First-principles data

* Si monovacancy near the interface between Si4O5N2 and Si(001), 5.1 Å into the Si from interface 1, at a site bonded to 4 Si: TASK (remark: one site in one model; one charge is only metastable; the same calculation in HSE06 missed its lab check) energy of the -1/-2 charge transition level above the valence-band maximum of silicon 1.11 eV
* H-decorated N_Si near the (001) Si–HfO2 interface, interface 2 (lower Si(001) face in contact with HfO2), 8.2 Å into the Si: HISS (remark: one site in one model; one charge is only metastable; the passivant doesn't stay bonded at the defect; the same calculation in HSE06 missed its lab check) energy of the +1/0 charge transition level above the valence-band maximum of silicon -0.10 eV
* (Si2O)≡Si• + S near the interface of HfO2/SiO2 on Si(001), interface 4 (lower Si(001) face in contact with SiO2), 0.5 Å into the Si: HISS (remark: one site in one model; a lower structure may be missing; the passivant also bonds to other atoms; its rebonding leaves an atom further out short of a bond; its depth differs with its charge; the same calculation in HSE06 missed its lab check) energy of the 0/-1 charge transition level above the valence-band maximum of silicon 0.49 eV
* H-decorated B_Si near the (001) Si–SiO2 interface, Si side of interface 1, d = 7.8 Å: HISS (remark: one site in one model; one charge is only metastable; the passivant doesn't stay bonded at the defect; the same calculation in HSE06 missed its lab check) energy of the -1/-2 charge transition level above the valence-band maximum of silicon 1.85 eV
* a Si vacancy near the interface of Si2N2O on Si(001), 0.9 Å into the Si from interface 2, at a site bonded to 1 N + 1 O + 2 Si: TASK (remark: one site in one model; one charge is only metastable; includes a wider rearrangement of the stack; the carrier is trapped on other atoms nearby; the same calculation in HSE06 missed its lab check) energy of the -1/-2 charge transition level above the valence-band maximum of silicon 1.08 eV
* Si vacancy with added H near the interface of Si3N4 on Si(001), Si side of interface 1, d = 1.2 Å: DFT-HSE06 (remark: one site in one model; a metastable level; the passivant doesn't stay bonded at the defect; includes a wider rearrangement of the stack; its rebonding leaves an atom further out short of a bond; its depth differs with its charge; this method missed its lab check) energy of the +1/0 charge transition level above the valence-band maximum of silicon 0.27 eV